First-principles data

Compound & Space group & Method & net magnetization [μB per atom] \\
\hline
tetragonal Bi2Mo3O12 & P-4 & r2SCAN+rVV10 & 0.00 \\